Computed values

compound; space group; system; theory; remark; result
intermetallic La2RhPd3Sn4; P-4m2; -; r²SCAN; -; "mean Bader charge (La) 1.61 e; mean Bader charge (Rh) -0.88 e; mean Bader charge (Pd) -0.96 e; mean Bader charge (Sn) 0.14 e"
intermetallic Sc4RuAu3; P4/mmm; 99Ru Mössbauer spectrum; r²SCAN; -; "isomer shift against Ru metal (Ru) -0.12 mm/s; quadrupole coupling (Ru) 0.39 mm/s; field gradient Vzz (Ru) 5.04 ×10²¹ V/m²; field gradient's asymmetry (Ru) 0.00"
C4H10N4O2; P-1; -; r²SCAN+rVV10; -; "nearest neighbours (H–N) 1.01 Å; nearest neighbours (C–H) 1.09 Å; nearest neighbours (C–O) 1.25 Å"
AuSiTe; Pnma; -; r²SCAN+rVV10; metallic, and in good metals electrons carry most of the heat; "bulk over shear modulus 2.72; longitudinal sound speed 2.73 km/s; transverse sound speed 1.36 km/s; mean sound speed 1.52 km/s; Debye temperature 153 K; minimum lattice thermal conductivity 0.35 W/(m K)"
K5PtO2Te; P4/mmm; -; r²SCAN+rVV10; -; "nearest neighbours (Pt–O) 1.93 Å; nearest neighbours (K–O) 2.60 Å; nearest neighbours (K–Te) 3.62 Å"
tantalum manganese carbide (Ta3Mn3C); I41md; -; r²SCAN; -; "field gradient Vzz (C) 0.25 ×10²¹ V/m²; field gradient's asymmetry (C) 0.56"
yttrium cobalt fluoride (YCoF7); P21/c; -; r²SCAN+U; -; volume 12.7 Å³/atom
CsRb3H4; I4/mmm; -; r²SCAN+rVV10; -; volume 27.6 Å³/atom
intermetallic RuInSn2; Cmcm; -; r²SCAN; -; states at Fermi level with spin-orbit coupling 0.44 per eV per atom
BaPd; Pnma; -; r²SCAN; -; "reflectance (450 nm) 42 %; reflectance (550 nm) 41 %; reflectance (633 nm) 41 %; reflectance (650 nm) 41 %"
silicon pyrophosphate; P63/m; -; r²SCAN; -; "field gradient Vzz (Si) 0.173 ×10²¹ V/m²; field gradient's asymmetry (Si) 0.00; field gradient Vzz (P) 4.39 ×10²¹ V/m²; field gradient's asymmetry (P) 0.00"
intermetallic VZn; P21/m; -; r²SCAN; -; volume 13.8 Å³/atom
copper indium fluoride (CuIn2F8); C2/m; -; r²SCAN; -; "gap slope with pressure -15.2 meV/GPa; computed gap slope with log volume 0.91 eV; computed least direct gap slope with log volume 0.99 eV; log moment slope with log volume -0.01; hydrostatic bulk modulus 59.5 GPa"
MgCdMnTe3; P3m1; -; r²SCAN+rVV10; -; "field gradient Vzz (Mn) -0.128 ×10²¹ V/m²; field gradient's asymmetry (Mn) 0.69; quadrupole coupling size (Mn) 1.02 MHz; highest NQR line (Mn) 0.286 MHz"
KCuPO4·H2O; P21/c; -; r²SCAN+U; -; "energy above hull 0.0 meV/atom; density 3.00 g/cm³"
intermetallic SrCaZnBi2; Cmc21; -; r²SCAN+rVV10; -; "gap slope with pressure -73.5 meV/GPa; computed gap slope with log volume 2.66 eV; computed least direct gap slope with log volume -0.62 eV; hydrostatic bulk modulus 36.2 GPa"
La7AsS5; Cmcm; -; HSE06; -; computed band gap 0.00 eV
PtO2N2; R-3m; -; r²SCAN+rVV10 shifted to the HSE06 gap; -; "onset of direct absorption at 1 per μm 3.97 eV; computed onset above band gap 0.62 eV; onset of direct absorption at 10 per μm 4.01 eV; direct absorption at 589 nm 0.00 per μm; efficiency of an ideal solar cell 0.5 μm thick by direct absorption 0.0 %"
yttrium disulfide; C2/m; -; r²SCAN shifted to the HSE06 gap; -; "onset of direct absorption at 1 per μm 3.24 eV; computed onset above band gap 0.38 eV; onset of direct absorption at 10 per μm 3.59 eV; direct absorption at 589 nm 0.00 per μm; efficiency of an ideal solar cell 0.5 μm thick by direct absorption 2.4 %"
La2OSe2; P21/c; -; r²SCAN; -; distance to the next valence band 0.10 eV
BiBSe3O9; P21/c; -; r²SCAN; -; "mean Bader charge (Bi) 2.12 e; mean Bader charge (B) 2.43 e; mean Bader charge (Se) 2.13 e; mean Bader charge (O) -1.22 e"
Ta2V4C3P3; C2/c; -; r²SCAN; -; "reflectance (450 nm) 47 %; reflectance (550 nm) 51 %; reflectance (633 nm) 52 %; reflectance (650 nm) 53 %"
cesium copper chromium sulfide (Cs2Cu2CrS4); P42/mcm; -; r²SCAN; -; "other spins edge below the valence band top 0.51 eV; other spins edge above the conduction band bottom 0.70 eV"
RbTaH2Cl8; P-1; -; r²SCAN+rVV10 shifted to the HSE06 gap; -; "refractive index at 589 nm (at 50° from a) 1.83; refractive index at 589 nm (at 42° from a) 1.84; refractive index at 589 nm (at 26° from c) 1.89"